Computed values

| crystal | space group | theory | mean distance from the Ag site to its 10 nearest neighbours [Å] |
|---|---|---|---|
| Ag | C2/m | PBE | 2.930 |